Calculated properties

ωB97M-V//r2SCAN+rVV10 run on a-InGaZnO4 with 6.9 OH/nm², reaction O-In(acac)2* + H2O → O-In(OH)(acac)* + Hacac (co-reactant's ligand exchange; following O-H* + In(acac)3 → O-In(acac)2* + Hacac; the grafted In is bonded to two O of the surface), in-plane supercell area 1.16 nm² (remark: r2SCAN+rVV10 missed its lab check on barriers; a higher saddle may lie on the way; one patch of a glass that a learned potential made) finished: ΔE‡ (from the adsorbed state) = 1.04 eV, E_TS − E(separated reactants) = 0.12 eV, E_a,rev (from an intermediate) = 0.12 eV, ΔE‡_overall, largest rise from any state to a subsequent one, desorption step included = 2.25 eV
RPBE//r2SCAN+rVV10 run on otherwise hydrogen-covered 4H-SiC(11-20), reaction CH3* → CH2* + H* (decomposition of an adsorbed fragment; the group's H moves to a surface C atom that is bonded to its site) at two bonded surface atoms (Si-CH3 and bare C), in-plane supercell area 1.07 nm² (remark: r2SCAN+rVV10 missed its lab check on barriers) finished: barrier height = 1.86 eV, E_a,rev = 1.75 eV
rev-vdW-DF2//r2SCAN+rVV10 run on clean TiN(100), reaction [CH3O]* + Ru(EtCp)(dmpd) → dmpd* + [CH3O]Ru(EtCp) (Ru(EtCp)(dmpd) = (2,4-dimethylpentadienyl)(ethylcyclopentadienyl)ruthenium) at a full inhibitor layer of trimethoxy(propyl)silane (bound by Si(nPr)(OMe)3 → SiC5H13O2* + CH3O*; 1.7 per nm²), in-plane cell area 1.78 nm² (remark: not checked against measurements; from a constrained structure, not a true saddle; its electronic state is in doubt) finished: barrier height measured from the adsorbed state = 5.31 eV
r2SCAN+rVV10 run on otherwise H-covered GaN(0001), with one In atom in the nearest like top site that isn't bonded to the site, reaction NH2* + H* → NH3(g) (recombinative desorption) at two neighbouring top atoms (Ga-NH2 and Ga-H), H on three top atoms in four, 1.05 nm² cell (remark: this method missed its lab check on barriers) finished: barrier height = 1.34 eV, reverse barrier from the adsorbed products = 0.43 eV, ΔE‡_overall, largest rise from any state to a subsequent one, desorption step included = 2.56 eV
r2SCAN+rVV10 run on amorphous Si3N4 film surface with NH2 and NH site densities of 4.3 and 4.3 nm⁻², respectively, reaction N-H* + Hf(OtBu)4 → N-Hf(OtBu)3* + tBuOH (Hf(OtBu)4 = tetrakis(tert-butoxo)hafnium) at a full inhibitor layer of acetylacetone (enol) (bound by Hacac + NH2* → C5H7O2* + NH3; 3.4 per nm²), less one molecule per cell,, in-plane cell area 1.16 nm² (remark: not checked against measurements; a higher saddle may lie on the way; crowded by its periodic images; its edge-sharing tetrahedra may be unusually reactive; one patch of a glass that a learned potential made; the slab has a lower form) finished: barrier height measured from the adsorbed state = 4.02 eV
ωB97M-V//r2SCAN+rVV10 with a CCSD(T) cluster correction run on hydroxylated α-cristobalite SiO2(101) with 4.9 single silanols per nm², reaction O-H* + SiH2(NHtBu)2 → O-SiH2(NHtBu)* + tBuNH2 (first ligand exchange), in-plane supercell area 1.63 nm² (remark: r2SCAN+rVV10 missed its lab check on barriers) finished: ΔE‡ (from the adsorbed state) = 0.41 eV, E_TS − E(separated reactants) = -0.72 eV, reverse barrier from the adsorbed products = 1.01 eV, ΔE‡_overall, largest rise from any state to a subsequent one, desorption step included = 0.52 eV
ωB97M-V//r2SCAN+rVV10 run on bare anatase TiO2(101), etch step *TiCl + HCl(g) → *TiCl-Cl + H (on 1 O) (HCl splitting its H-Cl bond; once the site has reacted with 1 HCl), 1.16 nm² cell (remark: not checked against measurements; a higher saddle may lie on the way; the saddle covers only a later part of the step) finished: barrier height measured from the adsorbed state = 0.19 eV, E_TS − E_separated reactants = -0.45 eV
HSE06-D3(BJ)//r2SCAN+rVV10 with a ωB97M-V cluster correction run on H-terminated Si0.5Ge0.5(100)-(2×1) with one H per dimer atom, etch step (*Si)Ge(OH)3 + H2O(g) → *SiH + Ge(OH)4(g) (H2O breaking the last Ge-Si back bond; once the site has reacted with 2 H2O), Ge center with bond distances of 1.78, 1.79 and 1.80 Å to O and 2.39 Å to Si before reaction, 2.39 Å bond cleaved, 1.22 nm² simulation cell (remark: r2SCAN+rVV10 missed its lab check on barriers; a higher saddle may lie on the way; one random arrangement of the alloy; the saddle covers only part of the step) finished: barrier height ΔE‡ above the adsorbed pre-reaction complex = 1.99 eV, energy of the transition state with respect to the infinitely separated reactants = 1.56 eV
rev-vdW-DF2//r2SCAN+rVV10 run on clean α-MoO3(010) surface, ligand transfer O* + MoF6 → O-MoF5* + F*, which hands F to a top Mo atom (originally bonded to 6 O), 1.29 nm² slab cell (remark: not checked against measurements; a higher saddle may lie on the way; a lower path may exist; the slab may be too thin) finished: barrier height measured from the adsorbed state = 1.08 eV, E_TS − E_separated reactants = 0.85 eV, reverse reaction barrier = 0.38 eV, maximum energy climb along the reaction path, from any state to a later one = 1.08 eV
optB88-vdW//r2SCAN+rVV10 run on H-terminated Ge(100)-(2×1), one H per surface dimer atom, reaction Ge-H* + PH3 → Ge-PH2* + H2, in-plane cell area 1.28 nm² (remark: r2SCAN+rVV10 missed its lab check on barriers) finished: barrier height measured from the adsorbed state = 1.98 eV, energy of the transition state with respect to the separated reactants = 1.71 eV
RPBE//r2SCAN+rVV10 run on W(110) with 0.9 Br per nm² on its terrace, etch step *W + *Br → WBr(g) (the W is an adatom, and takes Br from the terrace), 1.13 nm² cell (remark: not checked against measurements; a higher saddle may lie on the way) finished: activation energy barrier = 0.39 eV, reverse barrier from the adsorbed products = 0.18 eV
RPBE//r2SCAN+rVV10 run on H-covered Ge(001)-2×1, reaction C (second layer) + Ge (top layer) → C (top layer) + Ge (second layer) (direct exchange between the top two layers; the two bonded atoms swap places directly, with no adatom or vacancy to help), 2.56 nm² cell (remark: not checked against measurements; a structure isn't fully relaxed; the path was followed in a higher electronic state) finished: barrier height = 2.63 eV, E_a,rev = 3.49 eV, overall barrier height, largest energy difference between any state and a later, higher one = 2.72 eV
r2SCAN+rVV10 run on non-crystalline Al2O3 bearing 7.2 fluorine atoms per nm², etch step *AlF + HF(g) → *AlF-F + H (on 1 O) (HF splitting its H-F bond), at a site with one Al that starts bonded to F at 1.78, O at 1.80, O at 1.88, O at 1.88 and O at 1.88 Å, 1.11 nm² cell (remark: not checked against measurements; a lower path may exist; a surface atom is also pulled from its site; one patch of a glass that a learned potential made; one site of one small amorphous model; the surface is metastable, as it has a lower form) finished: barrier height ΔE‡ above the adsorbed pre-reaction complex = 0.39 eV, energy of the transition state with respect to the infinitely separated reactants = -0.62 eV, E_a,rev = 0.78 eV
r2SCAN+rVV10 run on bare Cu(111) surface, reaction SiH3(nBu) → C4H11Si* + H* (by C-H scission; SiH3(nBu) = butylsilane), in-plane cell area 0.88 nm² (remark: this method missed its lab check on barriers) finished: barrier height measured from the adsorbed state = 1.20 eV, energy of the transition state with respect to the separated reactants = 0.22 eV
ωB97M-V//r2SCAN+rVV10 run on clean Al-adatom AlN(000-1)-(2×2) surface, reaction H2O(g) → OH* + H* (dissociative adsorption; OH goes to the Al adatom and H to the N rest atom) at an adatom and the nearest rest atom (bare Al and bare N), in-plane supercell area 1.00 nm² (remark: r2SCAN+rVV10 missed its lab check on barriers) finished: ΔE‡ (from the adsorbed state) = 0.10 eV, E_TS − E(separated reactants) = -1.42 eV, E_a,rev = 2.43 eV, overall barrier height, largest energy difference between any state and a later, higher one = 0.10 eV
r2SCAN+rVV10 run on fluorosilicate glass (SiOF) with 7% F (modelled as Si36F8O68), reaction Si-O + NH3 → Si-NH2 + H-O of one molecule with one Si-O bond, at the bond with the lowest transition state found (remark: barely checked against measurements; the glass is a bond-switching model; probably about 0.2 eV too low, to judge by coupled cluster on molecules; includes the molecule's move from another atom, where it may react more easily) finished: energy barrier relative to the most stable pre-reaction complex at the bond = 0.86 eV
HSE06-D3(BJ)//r2SCAN+rVV10 run on amorphous HfO2 with 6.7 OH per nm², reaction C5H13O2Si* + H* → C3H8 + C2H6O2Si* at a full inhibitor layer of trimethoxy(propyl)silane (bound by Si(nPr)(OMe)3 + H* → SiC5H13O2* + CH4O; 2.5 per nm²), 1.19 nm² cell (remark: r2SCAN+rVV10 missed its lab check on layers' densities and losses; one patch of a glass that a learned potential made) finished: activation energy E_a = 2.34 eV, energy of reaction to the adsorbed products = -0.18 eV, reaction energy with products at infinite separation = 0.23 eV, byproduct desorption energy, E_des = 0.41 eV
rev-vdW-DF2//r2SCAN+rVV10 run on Cu2O(100) slab with 5.6 bridge-bonded OH per nm² (native Cu oxide model), reaction WCl5 → WCl4* + Cl* (with one of the surface's O pulled off it and onto the W, so that the unit has no bond to the surface), in-plane cell area 1.43 nm² (remark: r2SCAN+rVV10 missed its lab check on barriers; a lower path may exist; a lower, reacted state exists; an electron probably moves on adsorption; includes a rearrangement of the surface) finished: barrier height measured from the adsorbed state = 0.24 eV
optB88-vdW//r2SCAN+rVV10 run on bare WC(0001), ending in W, reaction H2 → H* + H*, 0.88 nm² cell (remark: r2SCAN+rVV10 missed its lab check on barriers) finished: barrier height measured from the adsorbed state = 0.21 eV, energy of the transition state with respect to the separated reactants = -0.20 eV
RPBE//r2SCAN+rVV10 run on H-terminated Si(001)-(2×1) with one subsurface P atom directly below the reaction site, reaction GeH4(g) + H* → GeH3* + H2(g) (exchange with a surface group; the molecule's Ge atom gives one of its own H atoms to the leaving group, and takes the surface's) at a surface Si atom, in-plane supercell area 2.36 nm² (remark: not checked against measurements; the saddle covers only part of the step) finished: ΔE‡ (from the adsorbed state) = 1.99 eV, E_TS − E(separated reactants) = 2.17 eV, ΔE‡_overall, largest rise from any state to a subsequent one, desorption step included = 2.17 eV
RPBE//r2SCAN+rVV10 run on Si(111) with one Cl bonded to every outermost Si atom, etch step F(g) → F (on its neighbour Si), with the surface's Si-Si parted (the first reaction of F• near the Si-Si back bond of (*Si)2SiCl2; once the site has reacted with 1 Cl2), 1.15 nm² slab cell (remark: r2SCAN+rVV10 missed its lab check on barriers; a barrierless path may exist; an adsorbed atom starts beneath the surface; another bond may react more easily; includes the strain of a crowded layer; its electronic state is in doubt; semilocal DFT tends to lower or remove radicals' barriers; the etchant has already bound at the start; the saddle may be that of another motion) finished: E_TS − E_IS = 0.43 eV, E_TS − E_separated reactants = -2.03 eV
HSE06-D3(BJ)//r2SCAN+rVV10 run on bare Si(001)-2×1 surface with one As atom occupying the closest equivalent top-layer position that has no bond to the site, reaction SiH2Cl2(g) → SiHCl2* + H* (dissociative adsorption) at the two atoms of one dimer (bare Si and bare Si), in-plane supercell area 2.36 nm² (remark: r2SCAN+rVV10 missed its lab check on barriers) finished: ΔE‡ (from the adsorbed state) = 0.15 eV, E_TS − E(separated reactants) = -0.37 eV, E_a,rev = 2.20 eV, overall barrier height, largest energy difference between any state and a later, higher one = 0.15 eV
rev-vdW-DF2//r2SCAN+rVV10 run on bare Ir(111), reaction Me* → CH2* + H* (ligand's decomposition on a metal; following CH4 → Me* + H), 1.02 nm² cell finished: barrier height = 0.38 eV, E_a,rev = 0.33 eV
r2SCAN+rVV10 run on GaAs(110) surface with every top-layer Ga capped by one OH and every top-layer As capped by one H, reaction O-H* + HfCl4 → O-HfCl3* + HCl (first ligand exchange), in-plane supercell area 1.35 nm² (remark: this method missed its lab check on barriers) finished: ΔE‡ (from the adsorbed state) = 0.60 eV, E_TS − E(separated reactants) = -1.14 eV, reverse barrier from the adsorbed products = 0.03 eV, ΔE‡_overall, largest rise from any state to a subsequent one, desorption step included = 0.78 eV
RPBE//r2SCAN+rVV10 run on otherwise clean Si(001)-2×1 with one Ga atom replacing the atom at the nearest equivalent top site not bonded to the site, reaction Cl* + H* → HCl(g) (recombinative desorption) at the two atoms of one dimer (Si-Cl and Si-H), in-plane supercell area 2.36 nm² (remark: r2SCAN+rVV10 missed its lab check on barriers; a lower path may exist; no saddle was found) finished: barrier height = 2.34 eV
ωB97M-V//r2SCAN+rVV10 run on (0001)-oriented wurtzite ZnO with a hydroxyl-terminated surface carrying 5.6 bridged OH groups/nm², reaction MoO2Cl2 → MoO2Cl* + Cl*, in-plane cell area 1.08 nm² (remark: r2SCAN+rVV10 missed its lab check on barriers; a higher saddle may lie on the way; a lower path may exist; includes a rearrangement of the surface; other bonds change too; the polar slab has an unscreened field) finished: barrier height measured from the adsorbed state = 0.21 eV
r2SCAN on r2SCAN+rVV10 geometries run on amorphous Zr2Al2O7, reaction Al-O + NH3 → Al-NH2 + H-O of one molecule with one Al-O bond, at one 1.78 Å bond picked as typical, with the attacked Al bonded to 5 O, and the leaving O to 2 Al and 1 Zr at angles of 95° and 136° to the bond (remark: barely checked against measurements; a learned potential made the glass; other bonds change too; probably about 0.2 eV too low, to judge by coupled cluster on molecules; the search is unsure in glasses with a metal; the attacked bond doesn't fully break) finished: energy barrier relative to the most stable pre-reaction complex at the bond = 1.02 eV
r2SCAN on r2SCAN+rVV10 geometries run on amorphous phase of Hf2Si2O5N2, reaction Si-N + H2O → Si-OH + H-N of one molecule with one Si-N bond, one bond picked for low TS energy, r = 1.69 Å, attacked Si coordination: 3 O + 1 N, leaving N coordination: 1 Si + 3 Hf (95°, 97°, 138° to the bond) (remark: barely checked against measurements; a learned potential made the glass; other bonds change too; probably about 0.2 eV too low, to judge by coupled cluster on molecules; the search is unsure in glasses with a metal; includes the molecule's move from another atom, where it may react more easily; the attacked bond doesn't fully break) finished: energy barrier relative to the most stable pre-reaction complex at the bond = 0.82 eV
rev-vdW-DF2//r2SCAN+rVV10 run on a-Ta2O5 with 4.7 OH/nm², reaction O-H* + AlMe3 → O-AlMe2* + CH4 (first ligand exchange), in-plane supercell area 1.27 nm² (remark: r2SCAN+rVV10 missed its lab check on barriers; one patch of a glass that a learned potential made) finished: ΔE‡ (from the adsorbed state) = 0.17 eV, E_TS − E(separated reactants) = -1.30 eV, reverse barrier from the adsorbed products = 1.58 eV